{"compound": "ferroelectric orthorhombic HfO2", "system": "N_O–Si_Hf complex, charge 0, spin 1/2, on the O site with 3 Hf at a mean 2.10 Å, about C1 symmetry, nucleus: O with 1 Si at 1.97 Å and 3 Hf at 2.14 to 2.30 Å, 2.64 Å from the atom with the most spin", "method": "r2SCAN on HSE06 geometries", "remark": "this charge is never the stable one; the electron may be partly the host's own; in a test radical the isotropic part was over 25% off the all-electron value", "¹⁷O Fermi contact term [MHz]": -9.55, "electron–nuclear dipolar coupling constant T for ¹⁷O (A∥ = A_iso + 2T) [MHz]": -4.51}
{"compound": "monoclinic ZrO2", "space_group": "P21/c", "system": "Ni on Zr's site, charge 0, spin 1, about C1 symmetry, nucleus: O with 3 Zr at 2.03 to 2.18 Å, 4.52 Å from the atom with the most spin", "method": "DD-PBE0 on HSE06 geometries", "remark": "a lower, rearranged state exists", "¹⁷O Fermi contact term [MHz]": -2.43, "electron–nuclear dipolar coupling constant T for ¹⁷O (A∥ = A_iso + 2T) [MHz]": -2.78, "¹⁷O NQCC [MHz]": -1.00, "N↑ − N↓ in the atom's Voronoi cell [electrons]": 0.030}
{"compound": "alpha-Al2O3", "system": "Au_Al, charge 0, spin 1, about C3 symmetry, nucleus: O with 4 Al at 1.83 to 2.00 Å, 4.21 Å from the atom with the most spin, mean of 3 alike", "method": "DD-PBE0 on HSE06 geometries", "¹⁷O Fermi contact term [MHz]": -2.63, "electron–nuclear dipolar coupling constant T for ¹⁷O (A∥ = A_iso + 2T) [MHz]": -0.81, "¹⁷O NQCC [MHz]": 2.17, "N↑ − N↓ in the atom's Voronoi cell [electrons]": 0.008}
{"compound": "α-quartz SiO2", "system": "Re_Si, charge 0, spin 1/2, about C2 symmetry, nucleus: O with 2 Si at 1.61 Å, 4.25 Å from the atom with the most spin, mean of 2 alike", "method": "DD-PBE0 on HSE06 geometries", "¹⁷O Fermi contact term [MHz]": -0.50, "electron–nuclear dipolar coupling constant T for ¹⁷O (A∥ = A_iso + 2T) [MHz]": -0.21, "¹⁷O NQCC [MHz]": -5.60, "N↑ − N↓ in the atom's Voronoi cell [electrons]": 0.001}
{"compound": "ordered Hf0.5Zr0.5O2", "space_group": "Pc", "system": "W_Hf, polar orthorhombic phase, Hf and Zr in alternate (001) planes, charge -2, spin 1, about C1 symmetry, nucleus: O with 1 Hf at 2.10 Å, 1 W at 2.10 Å and 2 Zr at 2.14 to 2.20 Å, 2.1 Å from the atom with the most spin", "method": "DD-PBE0 on HSE06 geometries", "remark": "this charge is never the stable one", "¹⁷O Fermi contact term [MHz]": 1.02, "electron–nuclear dipolar coupling constant T for ¹⁷O (A∥ = A_iso + 2T) [MHz]": 2.28, "¹⁷O NQCC [MHz]": -1.37, "N↑ − N↓ in the atom's Voronoi cell [electrons]": 0.050}
{"compound": "tetragonal GeO2", "system": "Si_Ge–V_O complex, charge +1, spin 1/2, about C2v symmetry, nucleus: O with 3 Ge at 1.88 to 1.90 Å, 1.9 Å from the atom with the most spin, mean of 4 alike", "method": "r2SCAN on HSE06 geometries", "remark": "this charge is never the stable one; in a test radical the isotropic part was over 25% off the all-electron value", "¹⁷O Fermi contact term [MHz]": -48.4, "electron–nuclear dipolar coupling constant T for ¹⁷O (A∥ = A_iso + 2T) [MHz]": -5.47}
{"compound": "wurtzite GaN", "space_group": "P63mc", "system": "Li on Ga's site next to O on N's site, charge +1, spin 1, about C1 symmetry, nucleus: O with 1 Li at 1.91 Å and 3 Ga at 1.95 to 1.98 Å, part of the defect, 3.45 Å from the atom with the most spin", "method": "HSE06", "¹⁷O Fermi contact term [MHz]": -0.09, "electron–nuclear dipolar coupling constant T for ¹⁷O (A∥ = A_iso + 2T) [MHz]": -0.44, "¹⁷O NQCC [MHz]": 4.01, "EFG asymmetry parameter η": 0.01, "N↑ − N↓ in the atom's Voronoi cell [electrons]": 0.006, "p contribution to the site's PAW-sphere spin magnetisation [electrons]": 0.006}
{"compound": "cubic Y2O3", "space_group": "Ia-3", "system": "F_O–F_O complex, charge +1, spin 1/2, about C1 symmetry, nucleus: O with 4 Y at 2.22 to 2.33 Å, 4.23 Å from the atom with the most spin", "method": "HSE06", "remark": "this charge is never the stable one", "¹⁷O Fermi contact term [MHz]": -11.8, "electron–nuclear dipolar coupling constant T for ¹⁷O (A∥ = A_iso + 2T) [MHz]": -2.15, "¹⁷O NQCC [MHz]": -0.66, "EFG asymmetry parameter η": 0.70, "N↑ − N↓ in the atom's Voronoi cell [electrons]": 0.043, "s-projected spin magnetization within the atom's PAW sphere [electrons]": 0.001}
{"compound": "MgO", "system": "Ti_Mg–V_Mg complex, charge -2, spin 1, about C2v symmetry, nucleus: O with 6 Mg at 2.07 to 2.18 Å, 4.7 Å from the atom with the most spin, mean of 4 alike", "method": "DD-PBE0 on HSE06 geometries", "¹⁷O Fermi contact term [MHz]": -0.28, "electron–nuclear dipolar coupling constant T for ¹⁷O (A∥ = A_iso + 2T) [MHz]": -0.12, "¹⁷O NQCC [MHz]": 0.26, "N↑ − N↓ in the atom's Voronoi cell [electrons]": 0.001}